At the r2SCAN+U level, monoclinic TlNpSn2I8 (P2/m, No. 10) shows a magnetization M of 0.33 μ_B/atom.

At the DFT-r2SCAN level, tetragonal La2NiIr3As4 (P-4m2, No. 115) shows a magnetization M of 0.00 μ_B/atom.